Crystal & System & Method & Remark & Result \\
\hline
a free-standing (101) film of 6 cation layers cut from polar orthorhombic (Pmn21) HfO2 & indexed on a 3.4 × 5.1 × 3.8 Å cell, bare, faces named by its polarization as cut & r²SCAN+rVV10 & not checked against measurements; the film left that phase as it relaxed, and what it became depends on the search & mean nearest-neighbor cation–anion distance in cation layer 1 from the polarization's positive face 2.051 Å; mean nearest-neighbor cation–anion distance in cation layer 2 from the polarization's positive face 2.110 Å; mean nearest-neighbor cation–anion distance in cation layer 3 from the polarization's positive face 2.117 Å; mean nearest-neighbor cation–anion distance in cation layer 4 from the polarization's positive face 2.117 Å; mean nearest-neighbor cation–anion distance in cation layer 5 from the polarization's positive face 2.110 Å; mean nearest-neighbor cation–anion distance in cation layer 6 from the polarization's positive face 2.051 Å \\
free-standing (100) slab of tetragonal (P42/nmc) ZrO$_{2}$ with 8 cation layers & planes indexed using lattice constants 3.6, 3.6, 5.2 Å, after adsorption of 1 HF on each face of the 37 Å² cell & r²SCAN+rVV10 & not checked against measurements & layer-averaged bond length for cation layer 1 (layer 1 outermost, both faces averaged) 2.089 Å; layer-averaged bond length for cation layer 2 (layer 1 outermost, both faces averaged) 2.168 Å; layer-averaged bond length for cation layer 3 (layer 1 outermost, both faces averaged) 2.147 Å; layer-averaged bond length for cation layer 4 (layer 1 outermost, both faces averaged) 2.153 Å \\
freestanding (010)-oriented Hf$_{0.5}$Zr$_{0.5}$O$_{2}$ thin film 4 cation layers thick, cut from the ferroelectric orthorhombic Pca2_1 phase & polar axis c, Hf and Zr in alternate planes, in-plane lattice relaxed, with areas as cut, bare & r²SCAN+rVV10 & not checked against measurements & layer-averaged bond length for cation layer 1 (layer 1 outermost, both faces averaged) 2.079 Å; layer-averaged bond length for cation layer 2 (layer 1 outermost, both faces averaged) 2.143 Å \\